Computed values

| Compound | Symmetry | Case | Method | Remark | ΔH_f [eV atom⁻¹] |
|---|---|---|---|---|---|
| As2P5I3 | Cm | - | LDA | doubtful: it includes the strain energy of another functional's geometry | -0.03 |
| In2TeS | Ima2 | - | LDA | doubtful: it includes the strain energy of another functional's geometry | -0.32 |
| ordered Cd0.5Hg0.5S0.25Se0.25Te0.5 | Pmm2, No. 25 | - | PET-OMat-S (machine-learned potential) | - | -0.33 |
| ordered In0.5Ga0.5Se0.75Te0.25 | P3m1, No. 156 | - | MACE-MPA-0+D3(BJ) (machine-learned potential) | - | -0.46 |
| GaB2N2P | P3m1 | - | PBEsol | - | -0.37 |
| Pd3Ni5Si8 | Cm | - | r²SCAN+rVV10 | doubtful: it includes the strain energy of another functional's geometry | -0.46 |
| K2PtF4 | Fmmm | - | PBEsol | - | -1.89 |
| ScVPt2 | Amm2, No. 38 | - | AM05 | doubtful: it includes the strain energy of another functional's geometry | -0.70 |
| Ru4PbSi3 | R3, No. 146 | - | MACE-MPA-0 (machine-learned potential) | - | -0.25 |
| MgMnSSe | R3m, No. 160 | - | PBE | not the ground state; doubtful: it includes the strain energy of another functional's geometry | -0.86 |
| Li2Zn2NP | R3m, No. 160 | - | SevenNet-0 (machine-learned potential) | - | -0.32 |
| Hf4CN3 | C2/m, No. 12 | started as C2/m (form 1) | LDA | doubtful: it includes the strain energy of another functional's geometry | -1.95 |
| Zr7NiSi8 | Pm | - | r2SCAN | - | -0.79 |
| KScHg2F8 | Cm | - | PBE | - | -2.45 |
| AuNi2 | Immm | - | MACE-MPA-0 (machine-learned potential) | - | 0.11 |
| Sr2PbHfO6 | P4/mmm, No. 123 | - | PBEsol | - | -2.58 |
| GaAlPN | Pmm2, No. 25 | - | PBEsol | - | -0.52 |
| FeNbS4 | Cmmm, No. 65 | - | MACE-MPA-0 (machine-learned potential) | - | -0.54 |
| VPtPd12Al12 | R-3, No. 148 | - | PBE | - | -0.85 |
| Ru7Pt | P4/mmm, No. 123 | - | vdW-DF | doubtful: it includes the strain energy of another functional's geometry | 0.53 |
| Ge5Si9 | Cm | - | revTPSS | doubtful: it includes the strain energy of another functional's geometry | 0.03 |
| ScB2N3 | C2/m, No. 12 | - | LDA | doubtful: it includes the strain energy of another functional's geometry | -1.49 |
| Mo2PtCo | P3m1, No. 156 | - | LDA | doubtful: it includes the strain energy of another functional's geometry | 0.12 |
| BaCdC2O6 | R-3m | - | LAK | - | -2.04 |